Computed values

LC-ωPBE gives RhIr3P8 (P1) (remark: doubtful: it includes the strain energy of another functional's geometry) a formation energy referenced to the P21/c phases of RhP2 and IrP2 of -0.174 meV atom⁻¹.